Crystal & Method & Remark & Electron Schottky barrier [eV] & Hole Schottky barrier [eV] \\
\hline
P4/mmm TiAl(001) on Pa-3 RuSe2(100) & r²SCAN+rVV10 with HSE06 band edges & this method failed a lab check: a barrier's change between two metals on one substrate & -0.16 & 1.39 \\